At the B2GP-PLYP-D3(BJ)//ωB97X-D3(BJ) level, the gas-phase dissociative ionization e⁻ + SOF3 → SOF2⁺ + F + 2 e⁻ (remark: not checked against measurements) shows a thermochemical threshold energy at 0 K of 13.08 eV. According to HSE06, In on Sn's site in rutile SnO2 (space group P42/mnm) (in its lowest form at each charge) (remark: not checked against measurements) has a relaxation volume (charge +1, Fermi level at the valence band top) of 6.8 Å³ and a relaxation volume (charge +1, Fermi level at the conduction band bottom) of 15.6 Å³. According to PBE0-D3(BJ)//ωB97X-D3(BJ), the gas-phase dissociative electron attachment e⁻ + GeCl(OH) → Ge(OH)⁻ + Cl (remark: not checked against measurements) has a thermochemical threshold energy at 0 K of 3.62 eV. At the B2GP-PLYP-D3(BJ)//ωB97X-D3(BJ) level, F⁺ fragment ion production via e⁻ + AlHF → AlH + F⁺ + 2e⁻ in the gas phase (remark: not checked against measurements) shows a thermochemical threshold energy at 0 K of 22.68 eV. According to HSE06, Sn on the Te site (Sn_Te) in 2H-molybdenum(IV) telluride has an emission width at 300 K (hole capture at charge -1) of 0.31 eV. At the r2SCAN level, Mo on the C site (Mo_C) in 4H-carborundum (space group P63mc) (at the 2b Wyckoff position with 4 Si nearest neighbours, average distance 1.88 Å) (remark: the spin is unsure) shows a local moment on the Mo atom (charge +1, in its PAW sphere) of 0.63 μB and a local moment on the Mo atom (charge -1, in its PAW sphere) of 0.07 μB. According to ωB97M-V//PBE0-D3(BJ), the gas-phase reaction Be(NH2)2 → Be(NH2) + NH2 (remark: not checked against measurements) has a bond dissociation enthalpy at 298 K of 500.5 kJ/mol, a Gibbs energy of reaction at 298 K and 1 bar of 453 kJ/mol, a Gibbs energy of reaction at 500 K and 1 bar of 422 kJ/mol and a Gibbs energy of reaction at 700 K and 1 bar of 391 kJ/mol. According to r2SCAN+rVV10, Ta(NtBu)(NEt2)3 adsorbed on bare TiN(100) (coverage 0.56 × 10¹⁴ cm⁻², molecular state) has a net Bader charge on the adsorbate of -0.32 e and a work function change on adsorption of -0.47 eV. At the r2SCAN+rVV10 level, a 4-atom Pt cluster on Ru(0001), with a quarter layer of O in hcp hollows (2×2) (remark: the slab's magnetism may be an artefact; this method missed its lab check; reactions weren't searched for, so a lower one may exist) shows an energy of a form that breaks surface bonds, relative to the lowest intact form of -0.20 eV. At the LDA level, layered perovskite Sr2TiO4 (Ruddlesden-Popper type) with Zr occupying 1 of the Ti sites in every 4 formula units (P4/m, zero stress, ideal RP cell axes, a ≤ b) (remark: the same calculation in r2SCAN+rVV10 missed its lab check) shows a soft-mode frequency along a of 110 cm-1, a soft-mode frequency along b of 110 cm-1, a soft-mode frequency along c of 224 cm-1, a soft-mode share of the ionic permittivity along a of 0.59, a soft-mode share of the ionic permittivity along b of 0.59 and a soft-mode share of the ionic permittivity along c of 0.22. At the r2SCAN level, TiSi2 (C54) (103) twin boundary (axes labelled so that a < b < c) (remark: not checked against measurements) shows a grain boundary energy of 0.776 J/m² and an excess volume per area of 0.08 Å. At the PBEsol level, substitutional Cl (Cl_Si) in the off-centre configuration in CaSi (calcium monosilicide) (space group Cmcm) (remark: not checked against measurements) shows a formation energy relative to that of Cl's most stable site (extreme Ca-rich limit, where a native defect costs no energy) of 0.00 eV, a formation energy relative to that of Cl's most stable site (extreme Si-rich limit, where a native defect costs no energy) of 0.72 eV and a formation energy relative to that of Cl's most stable site (chemical potentials midway between their two extremes) of 0.00 eV.